Computed values

Task: estimate the r2SCAN+rVV10 result for an Ag adatom on Pd(100) (remark: this method missed its lab check on metal adatoms; the slab's magnetism may be an artefact).
Answer: adsorption energy from the free atom (negative if bound) -3.121 eV

Q: What does DFT-r2SCAN give for Sn_Co in CoSi₂ (Fm3̄m)?
A: The Bader charge of Sn is -0.29 e, the magnetic moment of Sn is 0.0 μB, the relaxation volume is 19.7 Å³ and the shortest Sn-Si distance is 2.62 Å.

Task: estimate the HISS result for Ge_N in wurtzite AlN (P6₃mc) (spin magnetic moments of 0 and 1 μB in charge states +5 and +4, respectively) (remark: one charge is never the lowest (negative U); an unsure charge correction).
Answer: mass-weighted displacement ΔQ between the charge states (+5/+4) 8.68 amu^½ Å and largest displacement of an atom between the charge states (+5/+4) 0.85 Å

Task: estimate the r2SCAN with half a core hole result for an O atom (neighbours Ga at 1.84 Å (which has 5 O), Zn at 1.92 Å (4 O), In at 2.10 Å (5 O)) in a-InGaZnO₄ obtained at a quenching rate of 270 K ps⁻¹ (defect-free, melt-quenched sample 3, broadened by 1 eV, energy scale aligned to the experimental peak of ZnO) (remark: such values missed their lab check; a learned potential made the glass).
Answer: onset of the O K-edge absorption (where the cross-section reaches 0.25 Mb) 531.17 eV, centroid of the O K-edge absorption (over 528 to 548 eV) 538.86 eV, peak energy of the O K-edge absorption (1st of 3 peaks) 535.8 eV, peak energy of the O K-edge absorption (2nd of 3 peaks) 540.6 eV and peak energy of the O K-edge absorption (3rd of 3 peaks) 545.0 eV

Q: What does HISS give for V_O plus 2 N replacing 2 neighboring O, near the a-Al₂O₃/a-InGaZnO₄ heterointerface (at a depth of 2.4 Å in amorphous InGaZnO₄ from interface 1) (remark: one site in one model; a nearby site is lower; a lower state of another sort isn't counted; a lower structure may be missing; the defect moves or rebonds away from this site; includes a wider rearrangement of the stack; not checked against measurements)?
A: The passivation reaction energy (negative if exothermic) exchanging atoms with N2 molecules and O2 molecules (Fermi level at mid-gap of amorphous InGaZnO4) is 3.74 eV.

Task: estimate the ωB97M-V/SMD//B3LYP-D4 result for the second transition state for cleavage of the Si–O bond in the SiO₂ cluster model SiF₃-OSi(OH)₃ by OH⁻ in water (3 further explicit waters, etchant at 1 mol/L, associative path; at this point: Si-O forms).
Answer: Si-O Wiberg bond order (bond to the leaving group) 0.61, intrinsic atomic orbital charge on the central Si 1.99 e, intrinsic atomic orbital charge on the leaving O -1.04 e and Si-O Wiberg bond order (forming bond) 0.09

Q: What does r2SCAN-D4//ωB97X-D3(BJ) give for dissociative ionization of gas-phase MnH(CO)₃ by electron impact to give Mn(CO)₃⁺ + H + 2e⁻ (remark: not checked against measurements; a ground state's spin is unsure)?
A: The thermochemical threshold energy at 0 K is 9.76 eV.

Q: What does DFT-PBEsol give for wurtzite GaN with Sb on 4.17% of the cation sites (stress-free, one quasi-random Ga46Sb2N48 cell) (remark: not checked against measurements; functionals disagree widely)?
A: The electromechanical coupling kt² is 0.0 %.

Task: estimate the a collision-limit estimate on CCSD(T)//PBE0-D3(BJ) result for the gas-phase reaction SnCl3(NEtMe) → SnCl2(NEtMe) + Cl (remark: not checked against measurements).
Answer: log10 of an upper bound on the high-pressure rate constant in s⁻¹ (200 °C) -17.7, log10 of an upper bound on the high-pressure rate constant in s⁻¹ (300 °C) -11.5 and log10 of an upper bound on the high-pressure rate constant in s⁻¹ (400 °C) -7.2

Q: What does RPBE on rescaled r2SCAN geometries give for an unsupported 0.83-nm-thick nanosheet with (010) faces, made of NiSi (Pnma) (5 monolayers) (remark: not checked against measurements)?
A: The excess energy over the bulk crystal (0 K) is 0.303 eV/atom and the excess energy per nominal surface area (0 K) is 1.65 J/m².

Q: What does r2SCAN+rVV10 give for a surface O atom (bonded to 3 Mo, and to Si of the adsorbate; 0.3 Å above the adsorbate-free surface's top heavy atom; one of 2 alike) beside reacted Si2Cl6 (split into Cl4Si2 (on O) and 2 × Cl (on Mo)) on Mo(110)-(2×1)-O (θ = 1/2, 3-fold hollow sites) (coverage 0.89 × 10¹⁴ cm⁻²) (remark: other products may be lower)?
A: The shortest bond length O-Mo is 2.18 Å, the longest bond length O-Mo is 2.34 Å and the bond length O-Si (to the adsorbate) is 1.65 Å.

Task: estimate the DFT-r2SCAN result for monoclinic Hf₀.₅Zr₀.₅O₂ (P21/c) alloyed with Ge at 9.38% of the metal sites (fully relaxed Zr₁₅Hf₁₄Ge₃O₆₄ supercell, one special quasi-random structure).
Answer: mean static permittivity (at fixed strain) 19.2, lowest principal static permittivity (at fixed strain) 16.3, middle principal static permittivity (at fixed strain) 19.7 and highest principal static permittivity (at fixed strain) 21.6

Q: What does DFT-PBEsol give for a Co monomer at a close-packed step on Cu(100) (remark: the same calculation in r2SCAN+rVV10 missed its lab check on barriers)?
A: The hopping barrier on the upper terrace is 0.763 eV, the hopping barrier along the step's foot is 0.450 eV, the barrier for descending the step by a hop, from its upper edge is 1.174 eV, the Ehrlich-Schwoebel barrier by a hop (descent saddle less terrace saddle) is 0.479 eV, the barrier for descending the step by exchange, from its upper edge is 0.500 eV and the Ehrlich-Schwoebel barrier by exchange (descent saddle less terrace saddle) is -0.195 eV.

Task: estimate the DFT-r2SCAN result for the (N_O–Ti_Hf) defect complex in monoclinic HfO₂ (ground-state structure at each charge state q) (remark: not checked against measurements).
Answer: lowest principal value of the elastic dipole (positive if it expands the crystal) (charge -1, Fermi level at the valence band top) -8.4 eV, middle principal value of the elastic dipole (positive if it expands the crystal) (charge -1, Fermi level at the valence band top) -2.8 eV and highest principal value of the elastic dipole (positive if it expands the crystal) (charge -1, Fermi level at the valence band top) -0.7 eV

Task: estimate the r2SCAN+rVV10//rev-vdW-DF2 result for the reaction Mo((CH3)3CN)(N(CH3)2)2* → Mo((CH3)3CN)(N(CH3)2)* + N(CH3)2* on Si-terminated Mo3Si(110) (remark: the same calculation in rev-vdW-DF2 missed its lab check).
Answer: activation barrier from the adsorbed reactant 0.40 eV

Q: What does transition-state theory on rev-vdW-DF2//r2SCAN+rVV10 give for the reaction OH* + iPrOH → OiPr* + H2O (iPrOH = isopropanol) on amorphous SiO₂ surface bearing 4.1 OH groups per nm² (1.45 nm² surface unit cell, gas-phase pressure of 10 Pa) (remark: this method missed its lab check on sticking probabilities; one patch of a glass that a learned potential made; the slab has a lower form)?
A: The log10 of the net rate per site in s⁻¹, ignoring competing reactions (150 °C) is -5.3, the log10 of the net rate per site in s⁻¹, ignoring competing reactions (250 °C) is -4.6, the log10 of the net rate per site in s⁻¹, ignoring competing reactions (350 °C) is -4.1 and the log10 of the net rate per site in s⁻¹, ignoring competing reactions (450 °C) is -3.7.